First-principles data

## titanium tin carbide MAX phase (P6$_{3}$/mmc)
PBE results
elastic constant C33: 255 GPa
elastic constant C44: 93.5 GPa
elastic constant C66: 89.3 GPa

## barium zinc oxysulfide (Cmcm), on the r2SCAN structure
G0W0@PBE results
computed least direct gap: 3.89 eV

## La$_{4}$FeSb$_{2}$S$_{10}$ (Pbcm)
r²SCAN results
cohesive energy: 4.88 eV per atom

## BaSm$_{2}$CuO$_{5}$ (Pnma)
BLYP results
remark: 4f levels left out
computed band gap: 0.83 eV